First-principles data

At the DFT-r2SCAN level, SrRuO₃ in C2/m, no. 12 (temp. 300 K) shows an upper cut-off frequency enclosing 50% of the integrated spectral thermal conductivity κ(ω) for 100 nm grains of 116 cm-1 and an upper cut-off frequency enclosing 90% of the integrated spectral thermal conductivity κ(ω) for 100 nm grains of 282 cm-1.

At the DFT-r2SCAN level, Sm₂OS₂ in P2₁/c, no. 14 (temp. 300 K) shows an upper cut-off frequency enclosing 50% of the integrated spectral thermal conductivity κ(ω) for 100 nm grains of 56 cm-1 and an upper cut-off frequency enclosing 90% of the integrated spectral thermal conductivity κ(ω) for 100 nm grains of 159 cm-1.